Simulation summary

| Crystal | Space group | Case | Theory | Maximum host-atom displacement [Å] |
|---|---|---|---|---|
| Ca3CoMnO6 | No. 167 | neutral vacancy on the O sublattice (V_O), cell size N_atoms = 44 | DFT-r2SCAN | 0.158 |